1. Heusler Ni2MnSn (Fm-3m), (110) surface, 8.4 Å film: MACE-MPA-0 (machine-learned potential) specific surface energy 1.3 J m-2
2. AuSiY (No. 194), neutral point defect V_Y, 24-atom simulation cell: rVV10 DOS within ~0.4 eV of EF 0.529 states/eV per atom
3. AsBr2La2 (No. 164): r2SCAN+D3(BJ) DOS within ~0.4 eV of EF 0.341 states/eV per atom
4. As2Cu2K3Na (No. 6), point defect Cd_Na, on 1 of 4 sublattice sites: r2SCAN meta-GGA (remark: doubtful) energy of substitution 1.2 eV
5. LaY3Ga4 (P4/mmm), Al substituting for Ga, 1 in 16: r2SCAN meta-GGA DOS within ~0.4 eV of EF 0.457 states/eV per atom
6. Co3FeNi6Pt2 (No. 71): r2SCAN+rVV10 DOS within ~0.4 eV of EF 0.812 states/eV per atom, spin polarization P close to the Fermi level -64.71 %, max. atomic spin moment ms 3.138 μB
7. Bi3Ga3Sc10 (No. 189), neutral point defect V_Bi, 32-atom cell, μi = μi(pure element): r2SCAN meta-GGA E_form 3.2 eV
8. calcium zinc oxysulfide (No. 186): r2SCAN meta-GGA calculated direct band gap 3.394 eV [measured: band gap 3.7 eV (hexagonal)]
9. Ir3Rh5(110) (No. 123), 5.7 Å thick film: HSE06 hybrid DFT DOS within ~0.2 eV of EF 0.995 states/eV per atom
10. Be2Si2NAs3 (C2): HSE06 hybrid DFT lowest photon energy hν with α ≥ 10 μm⁻¹ 2.982 eV, reflectivity at 589 nm 28.19 %, real part of the complex refractive index at 589 nm 3.263, extinction coefficient at 589 nm 0.029, real part of the complex refractive index at 193 nm 2.460, extinction coefficient at 193 nm 2.629
11. Nb2O8Sr3 (No. 166): DD-RSH-CAM median ħω of optical transitions 11.46 eV
12. MnCo4Al5 (P4/mmm), (110) surface, 6.0 Å film: r2SCAN meta-GGA (remark: doubtful) E_vac − EF 4.8 eV